First-principles data

r2SCAN+D3(BJ) gives orthorhombic LaBrI₂ [No. 63] (remark: without LO-TO splitting) a highest Γ-point phonon frequency of 163 cm-1. r2SCAN meta-GGA predicts that orthorhombic ordered CdSe₀.₅Te₀.₅ [No. 25] (remark: without LO-TO splitting) has a highest Γ-point phonon frequency of 183 cm-1. GAM gives cubic Rh₃Ir [No. 221] (remark: without LO-TO splitting) a highest Γ-point phonon frequency of 239 cm-1. r2SCAN meta-GGA predicts that BaSnN2 [P4/nmm] (remark: without LO-TO splitting) has a highest Γ-point phonon frequency of 645 cm-1. DFT (PBEsol) gives Y3Sc2InN6 [P3m1] (remark: without LO-TO splitting) a highest Γ-point phonon frequency of 591 cm-1. DFT (PBEsol) gives cubic Lu₂Si₂O₇ [No. 227] (remark: without LO-TO splitting) a highest Γ-point phonon frequency of 789 cm-1. DFT (PBEsol) predicts that orthorhombic Y₂NiZnSi₂ [No. 25] (at p = 2.5 GPa) (remark: doubtful: it relaxed to a cell whose proportions differ from the given one's by over 8%; without LO-TO splitting) has a highest Γ-point phonon frequency of 369 cm-1. DFT (PBEsol) gives tetragonal Lu₂PdAg [No. 123] (fixed Sc₂PdAg cell) (remark: without LO-TO splitting) a highest Γ-point phonon frequency of 151 cm-1. PET-OMat-S (machine-learned potential) gives D022 VPt₃ (+1.5% [110] uniaxial strain, lateral dimensions fixed) (remark: without LO-TO splitting) a highest Γ-point phonon frequency of 168 cm-1. DFT (PBEsol) predicts that rhombohedral ordered GeS₀.₂₅Se₀.₂₅Te₀.₅ [No. 160] ((0001)-plane biaxial strain: -0.5%) (remark: without LO-TO splitting) has a highest Γ-point phonon frequency of 226 cm-1. SevenNet-0 (machine-learned potential) predicts that B7PSb6 [I-4m2] (remark: without LO-TO splitting) has a highest Γ-point phonon frequency of 592 cm-1. HISS+SOC gives KCdSbCl6 [P312] (-3% biaxial strain in the (0001) plane) (remark: without LO-TO splitting) a highest Γ-point phonon frequency of 262 cm-1. r2SCAN meta-GGA gives rhombohedral VGaO₃ [No. 148] (fixed VAlO₃ cell) (remark: without LO-TO splitting) a highest Γ-point phonon frequency of 766 cm-1. Stillinger-Weber (force field) gives HgZn3S4 [Cm] (at 1.5 GPa) (remark: without LO-TO splitting) a highest Γ-point phonon frequency of 470 cm-1. r2SCAN meta-GGA predicts that wolframite-type ScNbO₄ [No. 13] (remark: without LO-TO splitting) has a highest Γ-point phonon frequency of 821 cm-1. DFT-LDA gives SnTe [Pnma] (remark: without LO-TO splitting) a highest Γ-point phonon frequency of 138 cm-1. MACE-MPA-0 (machine-learned potential) predicts that monoclinic Ga₃AlBi₃As [No. 6] (remark: without LO-TO splitting) has a highest Γ-point phonon frequency of 286 cm-1. SevenNet-l3i5 (machine-learned potential) gives trigonal PbRu₂O₆ [No. 162] (remark: without LO-TO splitting) a highest Γ-point phonon frequency of 550 cm-1. r2SCAN meta-GGA predicts that cubic Mg₆Ga₂N [No. 225] (remark: without LO-TO splitting) has a highest Γ-point phonon frequency of 505 cm-1. r2SCAN meta-GGA gives monoclinic ordered GaP₀.₆As₀.₄ [No. 8] (at p = 1 GPa) (remark: without LO-TO splitting) a highest Γ-point phonon frequency of 379 cm-1. r2SCAN meta-GGA gives AgZn2I5 [P1] (at 4.5 GPa) (remark: without LO-TO splitting) a highest Γ-point phonon frequency of 215 cm-1. DFT (PBEsol) predicts that tetragonal MnCo₂Ga₃ [No. 123] (remark: without LO-TO splitting) has a highest Γ-point phonon frequency of 263 cm-1. SevenNet-0 (machine-learned potential) gives cubic ErAu₅ [No. 216] (remark: without LO-TO splitting) a highest Γ-point phonon frequency of 217 cm-1. DFT (PBEsol) predicts that rhombohedral CuSnTe₂ [No. 166] (remark: without LO-TO splitting) has a highest Γ-point phonon frequency of 142 cm-1.